DFT results

| compound | symmetry | theory | formation energy per atom [eV per atom] | measured |
|---|---|---|---|---|
| monoclinic NaMn₃AlO₈ | #4 | HSE06 | -2.01 | - |
| Mg2SiO4 | Cmmm | r2SCAN | -2.93 | Mg2SiO4 (forsterite, Pnma): formation enthalpy -519.8 kcal/mol, or -3.22 eV/atom |